Computed values

Zn2SiO4 [I-42m, #121]; r2SCAN; formation energy -2.23 eV per atom [measured: Zn2SiO4 (R-3): formation enthalpy -391.3 kcal/mol, or -2.424 eV/atom (298 K)]